At the r2SCAN level, Sc4RuGa3 in P4/mmm shows an interband ε2 (0.5 eV) of 17, an interband ε2 (0.75 eV) of 10, an interband ε2 (1 eV) of 19, an interband ε2 (1.25 eV) of 29, an interband ε2 (1.5 eV) of 34 and an interband ε2 (2 eV) of 27.
At the r2SCAN level, Mg₂Pd₅P (magnesium palladium phosphide) in Pbam shows an interband ε2 (3 eV) of 9.8 and an interband ε2 (5 eV) of 6.0.
According to r2SCAN, Nb₃Ir₂Pt intermetallic in P4/mmm has an interband ε2 (3 eV) of 22 and an interband ε2 (5 eV) of 15.
According to r2SCAN+rVV10, Ba2PtAgN in P4/mmm has an interband ε2 (0.5 eV) of 26, an interband ε2 (0.75 eV) of 19, an interband ε2 (1 eV) of 16, an interband ε2 (1.25 eV) of 17, an interband ε2 (1.5 eV) of 9.2 and an interband ε2 (2 eV) of 5.9.
According to r2SCAN, Zn₃AuPtNiZr₃ in P6̄ has an interband ε2 (3 eV) of 14 and an interband ε2 (5 eV) of 9.3.
According to r2SCAN, ScZnGa in P63/mmc has an interband ε2 (0.5 eV) of 66, an interband ε2 (0.75 eV) of 25, an interband ε2 (1 eV) of 20, an interband ε2 (1.25 eV) of 21, an interband ε2 (1.5 eV) of 20 and an interband ε2 (2 eV) of 13.
At the r2SCAN+rVV10 level, ordered SrAuSb₀.₅As₀.₅ in P6̄m2 shows an interband ε2 (3 eV) of 12 and an interband ε2 (5 eV) of 6.0.
According to r2SCAN, Ca₂MgCu₃As₄ (calcium magnesium copper arsenide) in P4̄m2 has an interband ε2 (0.5 eV) of 5.0, an interband ε2 (0.75 eV) of 6.0, an interband ε2 (1 eV) of 4.3, an interband ε2 (1.25 eV) of 3.2, an interband ε2 (1.5 eV) of 3.9 and an interband ε2 (2 eV) of 6.2.